Relaxed structures from a DFT study of interstitial Ga near the interface of amorphous Al2O3 on amorphous InGa3Zn2O8

They can include metastable forms and reference structures, such as a clean host or a free molecule. Learned potentials proposed many of the starting structures, and made any amorphous part.

A periodic cell (Al52Ga31In10O158Zn20, charge +2, net moment 1 μB), relaxed in HSE06:
271
Lattice="11 0 0 0 11 0 0 0 25.3497" pbc="T T T"
Ga 8.399 3.851 0.178
O 7.848 9.342 0.252
O 0.356 9.877 0.252
In 2.612 3.892 0.423
Zn 7.316 0.268 0.486
Zn 3.673 0.636 0.718
O 5.662 7.153 0.707
Ga 9.639 9.074 0.859
Ga 5.602 5.216 1.019
O 9.006 5.431 0.969
Ga 3.521 7.327 1.042
O 5.879 3.201 1.229
O 3.751 5.451 1.158
In 0.03 6.156 1.161
O 1.579 7.681 1.171
O 9.203 2.726 1.397
Zn 0.138 2.847 1.595
O 0.518 0.959 1.715
O 3.107 2.29 1.701
O 3.417 10.024 1.741
Zn 1.556 9.643 1.847
O 9.121 10.447 2.109
O 6.416 0.425 2.199
O 9.924 7.73 2.232
O 0.846 4.486 2.297
Zn 8.352 6.358 2.573
Ga 6.117 2.142 2.676
O 6.023 5.471 2.893
O 4.015 7.751 2.867
Ga 10.428 0.304 3.046
Zn 9.002 3.382 3.116
O 7.321 7.881 3.171
In 7.414 9.925 3.277
Ga 2.913 1.98 3.476
Ga 5.677 7.229 3.51
O 0.496 9.772 3.532
Ga 3.929 9.782 3.483
O 9.016 5.086 3.92
O 1.062 6.763 3.932
Ga 10.765 8.046 3.851
O 4.738 2.537 3.964
O 7.386 2.552 3.971
Zn 4.772 4.576 4.012
Ga 1.299 4.863 4.043
O 2.966 0.308 4.12
O 10.022 1.744 4.146
O 5.58 9.748 4.287
O 1.787 2.923 4.54
Zn 2.879 7.162 4.551
O 3.11 5.194 4.715
O 8.565 10.618 4.901
Zn 1.716 10.241 5.092
Ga 8.288 1.412 5.167
O 3.199 8.946 5.153
O 5.252 7.173 5.383
O 9.936 7.932 5.449
Zn 10.903 2.716 5.646
In 8.008 4.614 5.59
Ga 5.481 2.449 5.708
O 0.462 4.635 5.736
O 5.964 4.288 5.795
Ga 5.139 8.997 5.955
O 8.917 2.765 6.348
O 6.739 1.297 6.356
Zn 10.633 6.279 6.402
In 2.406 3.887 6.499
In 8.871 9.336 6.531
O 0.412 10.289 6.462
Zn 4.912 5.824 6.745
O 4.035 2.478 6.832
O 6.864 9.062 6.942
O 8.87 5.737 7.033
O 4.65 10.325 7.202
O 1.024 2.349 7.328
O 1.199 7.091 7.254
Ga 0.674 8.77 7.534
Zn 1.464 0.459 7.656
O 3.38 5.164 7.742
Ga 6.425 10.603 7.928
O 8.433 0.013 8.183
In 7.921 2.224 8.183
O 9.944 8.594 8.246
O 5.873 6.027 8.424
Ga 4.41 1.905 8.52
Zn 7.773 5.833 8.479
Zn 2.604 6.74 8.573
O 1.828 9.675 8.615
O 4.05 8.019 8.754
Ga 3.725 9.813 8.786
O 6.125 1.317 8.88
O 3.157 0.704 8.999
Ga 0.255 2.55 9.014
O 9.556 3.055 9.145
O 0.074 0.714 9.426
O 7.188 3.996 9.416
Ga 5.448 4.692 9.674
O 5.797 9.871 9.653
Ga 9.475 10.754 9.745
O 4.323 3.239 9.827
Ga 9.675 7.664 9.82
In 5.804 7.769 9.786
O 1.376 3.638 9.958
O 7.863 7.2 9.976
O 10.188 5.951 10.329
Zn 1.665 10.978 10.275
O 1.884 6.995 10.455
Zn 6.354 0.416 10.747
In 8.936 4.242 10.702
O 9.946 9.235 10.779
O 8.304 0.699 10.876
Ga 2.861 3.033 10.939
O 5.101 5.973 10.943
O 2.923 9.739 11.084
In 1.041 5.316 11.188
O 2.26 1.435 11.588
Ga 2.134 8.253 11.746
Zn 7.87 6.888 12.003
O 5.134 1.039 12.103
O 10.143 3.064 12.067
O 2.83 4.377 12.159
O 10.598 0.223 12.326
Ga 9.154 1.474 12.333
O 7.958 5.03 12.28
O 6.113 7.966 12.263
Zn 3.645 10.934 12.438
Ga 4.813 6.709 12.559
Ga 10.1 9.382 12.748
O 0.597 8.163 12.885
Ga 1.113 1.05 12.983
O 3.312 7.64 13.021
O 0.27 5.325 13.148
O 8.58 8.338 13.055
O 7.736 2.298 13.167
Ga 5.997 1.814 13.499
O 5.814 3.691 13.682
Al 10.695 3.736 13.669
Zn 3.971 4.216 13.659
Ga 6.912 8.842 13.729
O 2.139 10.738 13.69
Al 7.648 4.116 13.773
Al 0.576 6.794 14.04
O 6.588 10.588 14.027
O 0.875 2.461 14.07
O 4.652 6.086 14.382
O 9.909 10.027 14.584
O 9.265 3.749 14.682
O 7.559 5.648 14.817
Al 3.505 7.486 14.875
O 2.028 6.475 15.025
Ga 9.439 0.767 15.08
O 10.38 7.134 15.235
O 6.255 7.872 15.186
O 3.54 9.212 15.233
O 5.452 1.586 15.311
O 3.235 3.663 15.415
Al 2.225 10.389 15.427
Al 6.002 6.066 15.601
Al 6.358 0.108 15.684
Al 8.797 6.504 15.825
Al 1.209 2.388 15.893
O 0.562 4.136 15.871
Al 2.113 4.956 15.916
Al 10.209 8.852 15.875
O 2.306 1.036 16.047
O 8.018 0.396 16.217
Al 4.706 2.966 16.238
O 0.834 9.516 16.166
O 10.495 1.801 16.297
O 8.6 8.251 16.322
Al 9.745 3.56 16.49
O 5.751 4.402 16.485
O 5.785 9.811 16.696
Al 6.924 8.388 16.841
O 4.001 7.404 16.854
Al 4.189 9.183 16.939
O 9.035 5.187 16.988
O 8.034 2.923 17.108
O 6.861 6.503 17.211
Al 7.305 4.527 17.395
O 2.941 10.215 17.51
O 2.484 5.215 17.579
O 4.325 2.138 17.726
Al 7.986 1.302 17.753
O 1.576 2.599 17.79
Al 2.744 1.09 17.927
Al 1.223 9.584 17.934
Al 2.902 6.824 18.146
O 10.362 3.495 18.302
O 1.55 7.902 18.306
O 6.522 0.641 18.414
O 10.41 9.123 18.363
Al 10.978 1.8 18.538
Al 1.19 4.289 18.496
O 1.019 0.244 18.589
O 9.432 0.853 18.633
O 7.025 8.586 18.59
O 0.198 5.744 18.66
Al 9.534 5.079 19.013
Al 7.364 6.864 19.027
O 7.567 4.821 19.124
Al 10.847 7.445 19.076
O 9.096 6.87 19.183
Al 5.179 1.584 19.253
O 4.705 9.307 19.483
Al 9.574 10.277 19.45
O 3.453 0.922 19.643
Al 6.435 9.999 19.599
O 3.604 6.694 19.725
O 2.018 4.233 20.113
O 6.086 2.859 20.2
O 6.068 6.446 20.162
O 0.592 1.919 20.253
O 8.078 10.252 20.303
Al 1.099 0.182 20.503
Al 6.246 4.667 20.563
Al 4.963 7.822 20.556
O 2.182 9.738 20.568
O 5.68 0.413 20.656
O 9.905 4.703 20.715
Al 3.878 10.457 20.652
O 0.272 7.473 20.784
Al 3.074 5.477 20.866
O 10.566 10.363 20.856
Al 1.461 2.995 21.271
O 6.333 8.797 21.325
O 4.493 4.572 21.413
Al 6.697 1.691 21.55
Al 0.183 5.783 21.605
Al 1.82 8.16 21.556
O 3.707 8.199 21.834
O 8.372 2.346 21.93
Al 7.727 9.642 21.925
O 1.946 6.263 21.95
Al 8.96 4.183 22.112
O 7.3 4.863 22.051
O 1.137 0.441 22.3
O 2.833 2.421 22.266
O 0.605 4.001 22.388
O 3.994 10.882 22.491
Al 10.746 10.205 22.638
Al 4.269 3.356 22.673
O 9.198 9.056 22.743
O 7.145 0.13 22.805
O 5.73 2.406 22.869
O 9.905 5.937 22.86
O 0.958 8.858 23.049
Al 2.615 0.808 23.064
Al 6.672 5.752 23.449
O 5.124 6.414 23.367
Al 8.784 1.677 23.531
Al 9.364 7.446 23.531
Al 4.301 7.907 23.453
Al 5.474 10.803 23.482
O 10.102 0.521 23.908
O 9.416 3.535 23.867
Al 0.179 3.937 24.047
O 7.678 7.117 23.984
O 5.525 9.117 24.052
O 4.165 3.453 24.436
O 2.264 0.504 24.72
O 3.029 8.015 24.652
O 7.607 1.972 24.832
Al 5.814 2.6 24.767
O 6.73 4.572 24.819
Al 1.204 8.384 24.775
O 5.298 0.804 24.947
O 10.396 7.707 24.949
O 0.729 2.57 25.02
O 1.042 5.128 24.981
Al 6.669 8.164 25.027
Al 0.551 0.723 25.216

A periodic cell (Al52Ga31In10O158Zn20, charge +1), relaxed in HSE06:
271
Lattice="11 0 0 0 11 0 0 0 25.3497" pbc="T T T"
Ga 8.498 3.778 0.061
O 7.941 9.359 0.139
O 0.35 9.972 0.207
In 2.654 3.994 0.383
Zn 7.579 0.325 0.693
Zn 3.682 0.752 0.728
Ga 9.662 9.133 0.823
O 9.099 5.344 0.912
O 6.53 6.885 0.904
Ga 5.684 5.229 1.101
O 3.843 5.602 1.08
O 5.872 3.268 1.248
In 0.005 6.195 1.175
Ga 3.299 7.389 1.185
O 1.483 7.787 1.251
O 9.193 2.677 1.388
Zn 0.141 2.938 1.543
O 0.487 1.016 1.672
O 3.076 2.409 1.704
O 3.349 10.154 1.736
Zn 1.482 9.979 1.846
O 9.017 10.539 2.062
O 6.408 0.504 2.243
O 9.819 7.789 2.188
O 0.836 4.554 2.318
Zn 8.152 6.518 2.313
Ga 6.069 2.221 2.713
O 4.156 7.934 2.74
Ga 10.32 0.427 2.997
Zn 8.947 3.574 2.986
O 5.877 5.477 3.041
O 7.273 7.945 3.421
In 7.304 9.973 3.377
Ga 2.85 2.042 3.472
Ga 3.854 9.784 3.473
O 0.363 9.878 3.496
Ga 5.615 7.24 3.627
O 8.87 5.255 3.791
Ga 10.682 8.117 3.786
O 7.364 2.702 3.949
O 4.674 2.584 3.987
O 0.986 6.842 3.951
O 2.854 0.358 4.071
O 9.969 1.845 4.109
Zn 4.599 4.63 4.109
Ga 1.237 4.943 4.069
O 5.458 9.929 4.382
O 1.747 3 4.549
O 2.988 5.293 4.849
O 8.522 10.716 4.912
Ga 8.247 1.523 5.121
O 3.089 9.018 5.14
Zn 1.602 10.338 5.055
Zn 2.488 7.211 5.216
O 9.912 8.045 5.416
In 7.891 4.673 5.452
O 5.112 7.262 5.469
Zn 10.814 2.792 5.643
Ga 5.395 2.501 5.741
O 0.372 4.707 5.745
O 5.862 4.335 5.834
Ga 5.048 9.09 6.001
O 6.706 1.406 6.337
O 8.865 2.85 6.32
Zn 10.492 6.36 6.316
In 2.326 3.877 6.538
In 8.814 9.393 6.538
O 0.38 10.336 6.494
Zn 4.851 5.855 6.778
O 3.956 2.447 6.86
O 8.743 5.77 6.934
O 6.81 9.097 6.94
O 1.359 7.179 6.976
O 0.934 2.379 7.304
O 4.577 10.276 7.386
Ga 0.637 8.767 7.47
Zn 1.386 0.465 7.742
O 3.311 5.16 7.774
In 7.823 2.21 8.114
O 9.942 8.322 8.081
Ga 6.382 10.477 8.115
O 8.395 10.958 8.242
Zn 7.723 5.741 8.448
O 5.813 6.009 8.44
Ga 4.348 1.788 8.522
Zn 2.563 6.741 8.57
O 1.65 9.577 8.738
O 6.076 1.239 8.913
O 3.99 8.015 8.877
Ga 3.518 9.774 8.926
O 3.008 0.675 9.009
Ga 0.155 2.557 8.988
O 9.445 3.014 9.132
O 10.995 0.722 9.347
O 7.105 3.95 9.398
Ga 5.368 4.646 9.649
Ga 9.644 7.575 9.729
O 4.263 3.18 9.79
In 5.783 7.715 9.825
O 5.935 9.79 9.82
Ga 9.427 10.788 9.828
O 1.316 3.603 9.925
O 7.834 7.141 9.915
O 10.103 5.853 10.291
O 1.784 6.945 10.388
Zn 1.395 10.889 10.443
O 9.89 9.153 10.662
In 8.817 4.104 10.756
Zn 6.405 0.389 10.855
Ga 2.804 2.994 10.9
O 8.331 0.637 11.049
O 5.071 5.904 10.955
O 2.917 9.712 11.031
In 0.947 5.263 11.147
O 2.264 1.41 11.591
Ga 2.159 8.181 11.672
Zn 7.943 6.92 11.92
O 10.902 10.998 12.042
O 5.099 1.073 12.096
O 10.119 2.979 12.058
O 2.768 4.356 12.112
O 7.95 5.093 12.285
O 6.143 7.907 12.262
Zn 3.622 10.944 12.385
Ga 9.074 1.428 12.592
Ga 4.863 6.648 12.572
Ga 10.172 9.344 12.642
O 0.626 8.072 12.818
O 7.58 2.514 12.9
Ga 1.105 1.009 12.982
O 3.322 7.572 12.957
O 8.635 8.33 13.015
O 0.238 5.253 13.126
Ga 5.928 1.957 13.434
Al 10.654 3.665 13.633
Zn 3.861 4.236 13.632
Ga 6.963 8.805 13.693
O 2.183 10.733 13.698
O 5.72 3.791 13.77
Al 7.611 4.172 13.755
O 6.61 10.544 13.946
Al 0.565 6.723 13.985
O 0.876 2.43 14.063
O 4.66 6.108 14.405
O 10.04 9.992 14.481
O 9.228 3.715 14.661
Al 3.472 7.447 14.808
Ga 9.439 0.746 14.899
O 7.555 5.639 14.857
O 2.016 6.423 14.988
O 10.381 7.08 15.185
O 6.328 7.879 15.194
O 3.538 9.162 15.178
O 5.5 1.598 15.255
O 3.239 3.652 15.412
Al 2.226 10.35 15.412
Al 6.394 0.098 15.578
Al 6.001 6.089 15.639
Al 10.255 8.814 15.748
Al 8.806 6.489 15.848
Al 1.181 2.338 15.887
O 0.555 4.097 15.887
Al 2.098 4.921 15.915
O 8.053 0.362 16.138
O 2.292 0.99 16.05
Al 4.743 2.975 16.195
O 0.854 9.453 16.174
O 10.472 1.762 16.252
O 8.677 8.261 16.325
Al 9.752 3.517 16.473
O 5.76 4.418 16.538
O 5.812 9.835 16.656
O 4.045 7.374 16.829
Al 6.993 8.431 16.824
Al 4.228 9.152 16.838
O 9.074 5.158 16.995
O 8.049 2.892 17.105
O 6.926 6.525 17.22
Al 7.343 4.504 17.396
O 2.985 10.151 17.485
O 2.482 5.209 17.57
Al 8.051 1.242 17.685
O 4.357 2.089 17.664
O 1.594 2.561 17.781
Al 2.77 1.04 17.898
Al 1.243 9.532 17.937
Al 2.957 6.807 18.135
O 10.382 3.46 18.323
O 1.582 7.85 18.316
O 6.597 0.621 18.432
Al 0.016 1.766 18.549
Al 1.239 4.244 18.513
O 10.477 9.093 18.461
O 1.084 0.206 18.591
O 9.473 0.809 18.623
O 7.092 8.617 18.578
O 0.251 5.682 18.812
Al 7.416 6.885 19.011
O 7.601 4.793 19.128
Al 9.563 5.034 19.067
Al 10.894 7.419 19.129
Al 5.206 1.563 19.188
O 9.142 6.835 19.195
Al 9.624 10.259 19.487
O 3.51 0.883 19.616
O 4.791 9.304 19.566
Al 6.502 10.017 19.601
O 3.684 6.685 19.704
O 6.04 2.883 20.147
O 2.155 4.162 20.081
O 6.136 6.464 20.161
O 0.662 1.899 20.251
O 8.129 10.216 20.349
Al 1.186 0.157 20.503
Al 6.275 4.689 20.536
Al 5.027 7.821 20.61
O 2.273 9.703 20.61
O 5.726 0.419 20.665
Al 3.956 10.459 20.689
O 9.874 4.676 20.806
Al 3.143 5.459 20.828
O 0.302 7.467 20.837
O 10.635 10.39 20.87
Al 1.57 2.954 21.267
O 6.389 8.753 21.421
Al 6.628 1.746 21.472
O 4.571 4.639 21.469
Al 0.272 5.735 21.602
Al 1.887 8.124 21.594
O 8.333 2.195 21.869
O 2.029 6.247 21.896
O 3.788 8.104 21.922
O 7.321 4.8 22.02
Al 7.805 9.564 21.96
Al 8.888 3.935 22.052
O 2.961 2.376 22.221
O 1.246 0.426 22.297
O 0.767 4.007 22.355
O 4.094 10.826 22.549
Al 10.837 10.197 22.635
Al 4.325 3.377 22.685
O 9.319 9.026 22.711
O 7.245 0.038 22.914
O 5.78 2.415 22.857
O 10.29 5.944 23.049
Al 2.717 0.802 23.08
O 1.04 8.857 23.075
Al 8.587 1.322 23.432
Al 6.776 5.683 23.473
Al 9.538 7.43 23.506
Al 4.344 7.882 23.57
Al 5.546 10.742 23.618
O 9.424 3.596 23.749
O 5.269 6.446 23.678
O 10.115 0.499 23.829
O 7.835 7.071 23.82
Al 0.141 4.185 23.961
O 5.577 9.056 24.209
O 4.202 3.489 24.429
O 2.26 0.634 24.726
O 6.813 4.417 24.737
O 3.039 8.039 24.745
O 7.652 1.89 24.826
Al 5.872 2.635 24.772
Al 1.212 8.444 24.825
O 5.271 0.872 24.948
O 0.646 2.713 24.968
O 1.129 5.229 25.005
O 10.445 7.761 24.979
Al 6.862 8.049 24.983
Al 0.526 0.862 25.133

A periodic cell (Al52Ga30In10O158Zn20), relaxed in r2SCAN:
270
Lattice="11 0 0 0 11 0 0 0 25.3497" pbc="T T T"
Ga 8.526 3.731 0.07
O 7.904 9.29 0.19
O 0.354 9.977 0.233
In 2.631 3.976 0.394
Zn 7.568 0.279 0.681
Zn 3.69 0.744 0.746
Ga 9.654 9.112 0.811
O 9.144 5.267 0.986
O 6.59 6.844 1.031
Ga 5.704 5.196 1.133
O 3.856 5.566 1.158
In 0.035 6.19 1.186
Ga 3.315 7.356 1.194
O 5.889 3.246 1.273
O 1.506 7.803 1.308
O 9.178 2.606 1.418
Zn 0.116 2.953 1.527
O 0.514 1.04 1.687
O 3.113 2.391 1.713
O 3.361 10.135 1.731
Zn 1.495 9.942 1.853
O 9.031 10.532 2.048
O 6.409 0.471 2.242
O 9.82 7.775 2.201
O 0.893 4.529 2.298
Zn 8.186 6.494 2.329
Ga 6.084 2.188 2.724
O 4.195 7.907 2.745
Ga 10.334 0.423 2.984
Zn 8.955 3.588 2.967
O 5.921 5.407 3.105
In 7.325 9.918 3.342
Ga 2.849 2.009 3.464
O 7.331 7.886 3.525
Ga 3.875 9.755 3.459
O 0.373 9.865 3.498
Ga 5.654 7.19 3.62
O 8.939 5.24 3.822
Ga 10.701 8.1 3.785
O 4.681 2.546 3.997
O 7.373 2.684 3.976
O 0.991 6.803 3.955
O 2.878 0.33 4.086
O 9.982 1.822 4.129
Zn 4.596 4.585 4.12
Ga 1.24 4.902 4.061
O 5.48 9.892 4.366
O 1.742 2.965 4.544
O 2.993 5.262 4.852
O 8.549 10.676 4.88
Zn 1.609 10.319 5.046
Ga 8.271 1.479 5.12
O 3.088 8.983 5.128
Zn 2.514 7.177 5.195
In 7.884 4.653 5.444
O 9.958 8.014 5.432
O 5.115 7.211 5.464
Zn 10.828 2.757 5.643
Ga 5.421 2.432 5.735
O 0.382 4.668 5.754
O 5.876 4.272 5.889
Ga 5.05 9.038 5.975
O 6.714 1.292 6.331
O 8.867 2.82 6.331
Zn 10.523 6.325 6.297
In 2.342 3.873 6.53
In 8.836 9.372 6.517
O 0.353 10.325 6.463
O 3.948 2.429 6.826
Zn 4.869 5.831 6.787
O 8.777 5.757 6.927
O 6.814 9.074 6.937
O 1.367 7.145 6.964
O 4.578 10.361 7.23
O 0.975 2.34 7.297
Ga 0.673 8.756 7.441
Zn 1.463 0.449 7.638
O 3.347 5.13 7.792
Ga 6.383 10.615 7.906
In 7.886 2.253 8.149
O 9.977 8.381 8.118
O 8.427 10.976 8.141
Zn 7.758 5.805 8.429
O 5.858 6.007 8.433
Ga 4.353 1.884 8.513
Zn 2.604 6.743 8.529
O 1.792 9.617 8.602
O 4.062 8.006 8.68
O 6.085 1.317 8.846
Ga 3.693 9.795 8.838
O 3.08 0.703 9.012
Ga 0.248 2.532 9.005
O 9.548 3.042 9.129
O 0.055 0.69 9.36
O 7.176 3.976 9.413
Ga 5.429 4.659 9.671
O 5.742 9.878 9.653
Ga 9.441 10.784 9.728
O 4.306 3.206 9.829
Ga 9.678 7.618 9.766
In 5.796 7.759 9.783
O 1.408 3.584 9.937
O 7.862 7.168 9.943
O 10.225 5.913 10.247
O 1.879 6.96 10.341
Zn 1.598 10.936 10.267
Zn 6.261 0.445 10.721
In 8.95 4.252 10.69
O 9.963 9.225 10.658
O 8.203 0.737 10.771
O 5.088 5.946 10.93
Ga 2.866 2.95 10.973
O 2.946 9.704 11.013
In 1.072 5.274 11.152
O 2.172 1.377 11.594
Ga 2.12 8.209 11.66
O 5.002 1.168 11.995
Zn 7.83 6.887 11.998
O 10.474 0.273 12.112
O 10.136 3.055 12.056
Ga 9.086 1.508 12.213
O 2.848 4.332 12.159
O 6.031 7.993 12.212
O 7.972 5.05 12.262
Zn 3.584 10.962 12.403
Ga 4.81 6.675 12.55
Ga 10.073 9.366 12.629
O 0.555 8.035 12.708
O 3.232 7.512 12.949
O 8.472 8.429 12.881
Ga 0.954 0.938 12.958
O 0.273 5.228 13.08
O 7.745 2.251 13.161
Ga 5.967 1.886 13.379
O 5.842 3.769 13.539
Ga 6.854 8.927 13.639
O 2.034 10.612 13.569
Al 10.701 3.677 13.727
Zn 4.005 4.256 13.661
Al 7.66 4.167 13.786
Al 0.513 6.72 13.939
O 6.345 10.657 13.867
O 0.76 2.287 14.1
O 10.094 10.011 14.307
O 4.729 6.2 14.408
O 9.221 3.719 14.655
O 7.542 5.717 14.798
Al 3.397 7.401 14.812
O 1.95 6.394 14.975
O 10.28 7.091 15.066
O 3.388 9.13 15.143
O 5.446 1.725 15.209
O 6.445 8.088 15.265
Al 2.051 10.298 15.311
O 3.284 3.729 15.392
Al 6.212 0.192 15.541
Al 10.201 8.882 15.58
O 0.519 4.038 15.719
Al 6.057 6.235 15.685
Al 1.086 2.231 15.93
Al 2.033 4.881 15.899
Al 8.754 6.53 15.926
O 2.256 0.898 16.02
Al 4.715 3.029 16.237
O 0.771 9.421 16.194
O 7.808 10.894 16.286
O 8.768 8.3 16.408
Al 9.724 3.464 16.459
O 5.77 4.436 16.502
O 10.489 1.8 16.573
O 5.547 10.013 16.633
Al 7.216 9.123 16.673
O 3.976 7.335 16.782
Al 4.108 9.126 16.785
O 8.021 2.814 17.014
O 9.115 5.111 16.96
O 7.045 6.414 17.203
Al 7.361 4.474 17.391
Al 8.08 1.137 17.556
O 2.291 5.228 17.572
O 2.923 10.056 17.607
O 4.329 2.081 17.654
O 1.647 2.568 17.757
Al 2.733 0.987 17.903
Al 1.161 9.508 17.961
Al 2.902 6.788 18.136
O 1.486 7.79 18.323
Al 10.947 1.758 18.44
O 10.437 3.553 18.388
O 7.095 8.805 18.411
O 6.589 0.718 18.463
O 1.044 0.209 18.588
Al 1.248 4.181 18.648
O 10.456 9.117 18.616
O 9.377 0.794 18.706
Al 7.437 7.09 18.823
O 7.645 4.607 19.14
O 9.146 6.797 19.11
Al 5.16 1.626 19.194
Al 9.517 4.976 19.17
Al 10.868 7.443 19.23
O 0.343 5.627 19.365
Al 6.495 10.182 19.489
O 3.514 0.863 19.624
Al 9.547 10.264 19.585
O 3.734 6.667 19.657
O 4.922 9.301 19.756
O 6.239 6.53 20.023
O 2.356 4.048 20.078
O 0.673 1.936 20.199
O 5.918 2.958 20.183
O 8.024 10.033 20.421
Al 1.141 0.187 20.495
Al 6.337 4.76 20.479
O 2.255 9.713 20.636
O 5.742 0.467 20.7
Al 5.101 7.786 20.716
Al 3.945 10.46 20.727
Al 3.17 5.464 20.803
O 9.723 4.656 20.907
O 0.19 7.62 20.943
O 10.561 10.504 20.946
Al 1.627 2.911 21.265
Al 0.238 5.73 21.435
Al 6.564 1.837 21.46
O 4.62 4.787 21.567
Al 1.853 8.132 21.62
O 1.981 6.265 21.765
O 6.369 8.441 21.845
O 8.277 2.138 21.917
O 7.268 4.795 22.046
O 3.771 8.034 21.966
Al 8.803 3.867 22.113
Al 7.751 9.427 22.061
O 3.024 2.381 22.25
O 1.262 0.48 22.296
O 0.797 4.003 22.289
O 4.102 10.795 22.586
Al 4.344 3.446 22.705
Al 10.838 10.208 22.669
O 9.333 9.012 22.775
O 5.779 2.445 22.894
O 10.436 5.965 23.04
O 7.238 10.92 23.015
Al 2.739 0.813 23.097
O 1.073 8.91 23.119
Al 8.527 1.189 23.44
Al 6.808 5.68 23.513
Al 9.603 7.398 23.511
Al 4.375 7.92 23.608
Al 5.537 10.714 23.687
O 9.435 3.678 23.77
O 10.114 0.497 23.863
Al 0.159 4.314 23.879
O 7.93 6.992 23.92
O 5.397 6.563 23.951
O 5.513 9.092 24.392
O 4.223 3.55 24.457
O 2.266 0.647 24.745
O 7.662 1.866 24.832
Al 5.875 2.644 24.79
O 6.834 4.396 24.768
O 3.03 7.992 24.76
Al 1.23 8.447 24.849
O 5.263 0.899 24.971
O 0.654 2.764 24.962
O 1.176 5.282 24.993
O 10.482 7.742 25.007
Al 6.805 7.951 25.001
Al 0.532 0.891 25.142
